Calculations on KIr2HgPb5 [I4/mcm] with r²SCAN yield a formation energy of 0.0 eV per atom.
Calculations on Cu1 F6 N2 P1 [#198] with r2SCAN+rVV10 yield a density of 2.53 g/cm³, an energy above competing phases of 26 meV/atom and a cohesive energy of 4.22 eV/atom.
Calculations on ordered Ge0.5Si0.5SbAs [#156] with r²SCAN yield a formation energy of 0.0 eV per atom.
With r²SCAN, we obtain for RbNbO3 [P4mm] a formation energy of -2.7 eV per atom.